crystal & symmetry & case & method & remark & result \\
\hline
MnGaH$_{3}$ (manganese gallium hydride) & Pm$\bar{3}$m, cubic & - & DFT-r2SCAN & - & ρ 4.46 g/cm3; decomposition energy (negative if stable) 342 meV atom⁻¹; cohesive energy of the solid 2.37 eV/atom; DOS(E$_{F}$) 0.20 per eV per atom \\
KTlBi$_{2}$S$_{4}$ (potassium thallium bismuth sulfide) & P2/m, monoclinic & - & r²SCAN+rVV10 & - & conduction-band effective mass 0.24 m_e \\
ordered Zr$_{0.5}$Ti$_{0.5}$Nb & Fm$\bar{3}$m, cubic & - & DFT-r2SCAN & - & E$_{f}$ 0.15 eV/atom \\
ZrSeS$_{2}$ & Pm, monoclinic & carriers: electrons & a calculation of masses (PBEsol's bands fitted to HSE06's, with spin-orbit coupling) & - & HSE06 electron effective mass along the lightest direction 0.10 m_e; HSE06 conduction-band effective mass in the heavy-mass direction 22.83 m_e; m*$_{DOS}$,e (HSE06) 1.41 m_e; assured HSE06 electron DOS effective mass 0.98 m_e; n-type Fermi surface complexity factor N$_{v}$*K* from HSE06 11.0; assured N$_{v}$*K* for electrons (HSE06) 6.4 \\
terbium oxychloride & R$\bar{3}$m, rhombohedral & - & r²SCAN+rVV10 & 4f levels left out & calculated minimum vertical gap of the isolated monolayer minus its band gap 0.29 eV; monolayer ionization potential 8.35 eV; vacuum potential step across an isolated monolayer 0.00 eV; calculated band gap shift of the free-standing single layer relative to the bulk 0.10 eV; area-normalized exfoliation energy 13.2 meV Å⁻² \\
Na₄CuAgAs₂ & Pmma, orthorhombic & - & r²SCAN+rVV10 & - & calculated bandgap 0.81 eV \\
MgPd(SO4)2 & P21/c & - & DFT-r2SCAN & without LO-TO splitting & ω$_{max}$(Γ) 1306 cm⁻¹ \\
CuAu$_{2}$Sn$_{3}$Sb$_{3}$ (copper gold tin antimonide) & R3m, rhombohedral & - & r²SCAN, for the best-conducting or the mean polarisation & - & lowest plasmon energy ħω_p (highest-conductivity or averaged polarization) 14.50 eV \\